Simulation summary

With r2SCAN meta-GGA, we obtain for Ni3RhAl4 (space group P4/mmm) (remark: without LO-TO splitting) a highest-frequency Γ mode without LO–TO splitting of 402 1/cm.

Calculations on Mg2TeSe (space group P3m1) with r²SCAN+rVV10 and r²SCAN yield a frequency of the strongest IR mode of 259 1/cm, an integrated molar absorption coefficient of the strongest IR band of 452 km/mol, a sum of IR intensities of 1108 km/mol and a wavenumber of the highest-lying longitudinal polar phonon of 327 1/cm.

Calculations on AuAsTeO6 (space group P-31c) with r2SCAN meta-GGA (remark: has imaginary modes; without LO-TO splitting) yield a highest-frequency Γ mode without LO–TO splitting of 681 1/cm.

With r2SCAN meta-GGA, we obtain for FeCo3Al4 (space group P4/mmm) an rms atomic displacement of iron per Cartesian direction at 298 K of 0.064 Å, an rms atomic displacement of cobalt per Cartesian direction at 298 K of 0.058 Å and an rms atomic displacement of aluminum per Cartesian direction at 298 K of 0.063 Å.